{"formula": "amorphous Ga2O3", "case": "O atom (bonded to 3 Ga at 1.86 to 1.95 Å) (the lower in coupling of 2 such), pristine structure from quench run 6", "xc": "LAK on r2SCAN geometries", "remark": "such values missed their lab check; a learned potential made the glass", "quadrupole coupling C_Q of ¹⁷O [MHz]": 5.69}
{"formula": "gaseous SiHClI2", "case": "name: chlorodiiodosilane", "xc": "G0W0@ωB97X-D3(BJ)//ωB97X-D3(BJ)", "binding energy of occupied level 7 (counted from the highest, with levels of like energy grouped) [eV]": 14.4, "binding energy of occupied level 8 (counted from the highest, with levels of like energy grouped) [eV]": 17.6}